Computed values

## non-crystalline Si4O5N2, reaction Si-O + NH3 → Si-NH2 + H-O of one molecule with one Si-O bond, at one 1.67 Å bond selected for low transition-state and product energies, attacked Si coordinated by 3 O and 1 N, leaving O by 2 Si, Si–O–Si angle 91°
r²SCAN on r²SCAN+rVV10 geometries results
remark: barely checked against measurements; a learned potential made the glass; probably about 0.2 eV too low, to judge by coupled cluster on molecules; the highest of 2 saddles
transition-state energy relative to the gas-phase molecule and pristine glass: 0.61 eV

## CoAl in Pm-3m, interstitial oxygen (O(i)) diffusion, p(O2) = 1 bar, dilute-solution approximation, compound formation neglected
RPBE + harmonic transition-state theory on rescaled r²SCAN geometries and vibrations results
remark: not checked against measurements; run without spin, though r2SCAN would give the crystal moments; the barrier differs much at the rougher settings that chose the path
common logarithm of the permeability coefficient in atoms per metre per second at 100 °C: 8.6
common logarithm of the permeability coefficient in atoms per metre per second at 400 °C: 12.6
common logarithm of the permeability coefficient in atoms per metre per second at 800 °C: 14.6

## dissociative electron attachment to gas-phase IrF producing Ir⁻ and F
r²SCAN-D4//ωB97X-D3(BJ) results
remark: not checked against measurements; includes a large, rough spin-orbit shift
thermodynamic energy threshold E_thr at 0 K: 2.73 eV

## CH2CO adsorbed on the Mo (321) facet
optB88-vdW//rev-vdW-DF2 results
remark: the same calculation in rev-vdW-DF2 missed its lab check
energy of adsorption (negative = exothermic): -2.86 eV
ΔE_form with CH4, H2O and H2 gases as the energy reference: 0.92 eV

## SiC in P63mc, Si-site Ga at the Si-core 30° partial (Shockley type, basal plane), 4H polytype, Burgers vector 1/3⟨1-100⟩, line along ⟨11-20⟩, glide plane (0001), core structure: glide set, with its core atoms paired along the line, one defect per 12.3 Å of line
r²SCAN results
remark: not checked against measurements
ε(+1/-1) − E_VBM,bulk at the core: 1.12 eV
0/-1 charge-state transition energy in the bulk crystal, away from the dislocation, referenced to the bulk valence band edge: 0.13 eV

## bilayer of MoSSe (Se-Mo-S from the bottom) on MoSSe (S-Mo-Se from the bottom) with its upper layer shifted 1/6 of the cell's long diagonal from AbA AbA stacking, sites lettered from the bottom, anions in capitals, AbA BcB is at 1/3
r²SCAN+rVV10 results
remark: not checked against measurements
energy relative to AbA BcB stacking: 39.87 meV per unit cell
d_int (distance between the layers' facing atomic planes): 3.635 angstrom
potential step (top vacuum minus bottom vacuum): -6.0 mV

## the gas-phase reaction YI2 → YI + I
r²SCAN-D4//PBE0-D3(BJ) results
remark: not checked against measurements
bond dissociation enthalpy (BDE) at 298 K: 357.8 kJ/mol

## a-In–Ga–Zn–O with cation ratio In:Ga:Zn = 5:1:6, Zn atom (neighbours O at 1.97, 1.97, 1.98 and 2.11 Å; nearest metal Zn at 2.79 Å; 2.51 Å from the defect) at an O vacancy (charge +2; the missing O was bonded to 1 In and 3 Zn; nearest metals Zn at 1.8 Å, Zn at 2.4 Å, Zn at 2.5 Å, Zn at 2.9 Å and In at 3.2 Å)
r²SCAN results
remark: such values missed their lab check; a learned potential made the glass
C_Q(⁶⁷Zn): 20.5 MHz
electric-field-gradient (EFG) asymmetry η: 0.64

## gaseous tris(N,N'-diisopropylformamidinato)yttrium (Y(iPr-fmd)3), C atom (bonded to 3 H and C; one of 12 alike), molecule in vacuo
HSE06 ΔSCF on r²SCAN+rVV10 geometries results
remark: its lab check passed, but lacked some of these elements
C 1s ionization potential (IP, relative to vacuum, aligned to one experimental line): 289.88 eV
C 1s core-level shift with respect to C bound to 4 H atoms in gaseous CH4: -0.96 eV

## aqueous cleavage of the Si-N bond of Si(OH)3-NH2 (a cluster model of silicon nitride) by NH2OH (by its O), with 3 extra explicit water molecules and 1 M etchant, via an associative route
r²SCAN-D4/SMD//B3LYP-D4 results
remark: this method missed its lab check; in ωB97M-V/SMD it lies below a neighboring minimum, so is no barrier from that side
Gibbs free energy of the second transition state (H transfer) relative to the separated reactants at 25 °C: 5.8 kJ/mol

## an isolated pair of neutral Cu and Ag atoms, lowest electronic state found, relative to the separate atoms
scalar-relativistic CCSD(T) results
remark: not checked against measurements
pair potential V(r) at r = 0.9 Å: 229.3 eV
pair potential V(r) at r = 1 Å: 145.7 eV
pair potential V(r) at r = 1.1 Å: 92.98 eV
pair potential V(r) at r = 1.2 Å: 59.09 eV
pair potential V(r) at r = 1.3 Å: 37.00 eV
pair potential V(r) at r = 1.4 Å: 22.79 eV

## a-In–Ga–Zn–O with cation ratio In:Ga:Zn = 2:1:1, O atom (neighbours Ga at 1.82 Å (which has 4 O), In at 2.08 Å (5 O), In at 2.23 Å (6 O); 3.39 Å from the defect) at an O vacancy (charge 0; the missing O was bonded to 3 In and 1 Zn; nearest metals Zn at 1.7 Å, In at 1.8 Å, In at 2.2 Å, In at 2.6 Å and Zn at 3.5 Å), broadening width 1 eV, energies corrected to reproduce the experimental peak in ZnO
r²SCAN with half a core hole results
remark: such values missed their lab check; a learned potential made the glass
O K-edge onset energy (σ = 0.25 Mb): 531.25 eV
spectral centroid E_c of the oxygen K-edge absorption in the range 528 to 548 eV: 538.63 eV
energy of the 1st of 2 peaks in the oxygen K-edge X-ray absorption spectrum: 534.3 eV
energy of the 2nd of 2 peaks in the O K-edge XANES: 538.0 eV

## layered Ruddlesden-Popper perovskite Ba3Ti2O7, stress-free, space group Fmm2, the ideal Ruddlesden-Popper cell's axes a ≤ b
r²SCAN+rVV10 results
remark: this method missed its lab check; functionals disagree on how polar it is; the cell is polar, so this may be a frozen ferroelectric's response
soft-mode wavenumber along a: 162 cm-1
b-axis soft-mode frequency: 162 cm-1
frequency of the c-polarised soft phonon: 140 cm-1
Δε_soft/ε_ion along a: 0.48
fraction of the b-axis ionic permittivity due to the soft mode: 0.48
proportion of the ionic dielectric response along c arising from the soft phonon: 0.12

## wurtzite AlN in P63mc, As(Al) center, defect charge -2, As in a relaxed off-site position, scattering by free carriers excluded, 1e20 defects per cm³
HSE06 (partly with r²SCAN force constants) + T-matrix and Boltzmann transport results
remark: the same calculation in r2SCAN missed its lab check on dopants that give free carriers; the defect's scattering is probably a little low; from a small supercell, whose images affect the defect strongly
κ_L (⊥ c, 300 K): 90.3 W m-1 K-1
κ_ph(300 K) along c: 96.0 W m-1 K-1

## monoclinic ZrO2 in P21/c, Cr on Zr's site, net spin 2 μB at charge 0 and 3 μB at charge -1
DD-r²SCAN results
remark: such values missed their lab check
vertical emission energy for radiative capture of an electron by the defect in charge state 0: 3.00 eV
vertical electron photoionization energy of the defect in charge state -1: 5.45 eV

## the gas-phase reaction SiF(NMe2)3 → SiF(NMe2)2 + NMe2
a collision-limit estimate on r²SCAN-D4//PBE0-D3(BJ) results
remark: not checked against measurements
log10 of the upper-bound first-order rate constant (s⁻¹) in the high-pressure limit at 200 °C: -22.0
log10 of the upper-bound first-order rate constant (s⁻¹) in the high-pressure limit at 300 °C: -14.6
log10 of the upper-bound first-order rate constant (s⁻¹) in the high-pressure limit at 400 °C: -9.4

## hydrogen-terminated silicon (110) with one Si-H bond per top-layer atom, etch step (*Si)(*SiH)2SiF + F2(g) → (*SiH)2SiF2 + *SiF (F2 breaking the Si-Si back bond), in-plane cell area of 1.25 nm²
HSE06-D3(BJ)//r²SCAN+rVV10 results
remark: its k-points omit Γ, so the gap may be too wide
calculated E_g of the thin slab before reaction, surface states included: 2.51 eV
highest occupied orbital energy of the initial slab on the absolute vacuum scale: -5.70 eV
lowest unoccupied orbital energy of the initial slab on the absolute vacuum scale: -3.18 eV
calculated E_LUMO − E_HOMO of the reacted thin slab (surface states counted, any gas product removed): 2.52 eV
E_HOMO − E_vac of the slab (after the step, any gaseous product desorbed): -6.02 eV
lowest unoccupied energy level of the slab relative to vacuum after the reaction step and removal of any gaseous product: -3.50 eV

## H_i defect in amorphous In-Zn oxide, cation ratio In:Zn = 1:3, independent structural model 2 with 153 atoms
HISS + transition-state theory with r²SCAN prefactors results
remark: a learned potential made the glass; the activation energy is too high, to judge by measurements
common logarithm of the defect's diffusion coefficient in cm² s⁻¹, charge state +1, 100 °C: -21.3
common logarithm of the defect's diffusion coefficient in cm² s⁻¹, charge state +1, 200 °C: -16.9
common logarithm of the defect's diffusion coefficient in cm² s⁻¹, charge state +1, 300 °C: -14.0
common logarithm of the defect's diffusion coefficient in cm² s⁻¹, charge state +1, 400 °C: -12.0

## gas-phase SiH3⁺ formation via e⁻ + Sn(SiH3)3 → Sn(SiH3)2 + SiH3⁺ + 2e⁻
r²SCAN-D4//ωB97X-D3(BJ) results
remark: not checked against measurements
thermodynamic energy threshold E_thr at 0 K: 10.32 eV

## SiO2 film on the Si(001) substrate in model 3, Si atom (bonded to 3 Si at 2.34 to 2.35 Å; 0.0 Å from the defect's centre; 0.7 Å into the Si from the interface) at a Si dangling bond (backed by three Si, a model of the Pb1 centre) (charge -1; 0.7 Å into the Si from the interface) in a stack
PBEsol ΔSCF on HSE06 geometries results
remark: atoms' shifts narrowly missed their lab check; one small model of the interface; the frozen core made Si's shifts 12% too large in test molecules
ΔBE(Si 2p) vs. the interior mean of defect-free Si: -1.45 eV
ΔE_init(Si 2p) relative to the mean binding energy inside the defect-free Si: -1.50 eV
final-state relaxation part of the Si 2p chemical shift vs. the average line inside defect-free silicon: 0.05 eV

## Rh in Fm-3m, Sb on Rh's site
RPBE results
remark: the same calculation in PBEsol missed its lab check
isotropic elastic dipole (positive for lattice expansion): 8.7 eV

## Si30C10O55H30 model of organosilicate glass (SiCOH) with a methyl-to-silicon ratio of 1:3, reaction Si-CH3 + HCl → Si-Cl + CH4 of one molecule with one Si-CH3 bond, scissile bond of 1.84 Å chosen to give a low-energy transition structure, attacked Si center bearing 3 O and 1 C, departing C bearing 3 H and 1 Si, angled 110°, 111° and 112° from that bond
r²SCAN+rVV10 results
remark: the glass is a bond-switching model
calculated electronic gap of the cell at k = 0 before the gas molecule enters: 6.27 eV
calculated cell bandgap at the Γ point with the molecule adjacent, prior to reaction: 6.17 eV
calculated zone-center band gap of the transition-state supercell: 5.05 eV
calculated HOMO–LUMO gap of the product cell at Γ: 6.28 eV

## gaseous CuEt, name: ethylcopper
r²SCAN-D4//ωB97X-D3(BJ) results
remark: not checked against measurements
vertical IE: 8.27 eV
IP_ad: 8.05 eV
VEA: 0.45 eV
adiabatic electron affinity E_ea: 0.49 eV
vertical electron detachment energy of the anion: 0.54 eV

## gaseous CdI, name: cadmium monoiodide
ωB97X-D3(BJ) results
R_Cd–I: 2.650 angstrom